At the r²SCAN level, orthorhombic YSi3 [Cmcm] shows a crystallographic density D_x of 3.78 g/cc, an energy relative to competing phases of 142 meV per atom, a crystal binding energy relative to isolated atoms of 4.87 eV per atom and an electronic density of states at the Fermi level N(E_F) of 0.30 per eV per atom. At the r²SCAN level, tetragonal WNi12Ga3 [P4/mmm] shows a crystallographic density D_x of 10.17 g/cc, an energy relative to competing phases of 0 meV per atom, a crystal binding energy relative to isolated atoms of 4.76 eV per atom and an electronic density of states at the Fermi level N(E_F) of 0.35 per eV per atom.